Calculated properties

Formula & Space group & Functional & Result \\
\hline
BaCaLa2Ir & P4/mmm & r²SCAN & partial DOS of Ba 5d states at E$_{F}$ per eV and Ba atom 1.01; partial DOS of Ca 3d states at E$_{F}$ per eV and Ca atom 0.36; partial DOS of La 5d states at E$_{F}$ per eV and La atom 0.67; partial DOS of La 4f states at E$_{F}$ per eV and La atom 0.074; partial DOS of Ir 5d states at E$_{F}$ per eV and Ir atom 0.17 \\
Rh2PtZn & Cm & r²SCAN & partial DOS of Rh 4d states at E$_{F}$ per eV and Rh atom 1.19; partial DOS of Pt 5d states at E$_{F}$ per eV and Pt atom 0.61; partial DOS of Zn 3d states at E$_{F}$ per eV and Zn atom 0.016 \\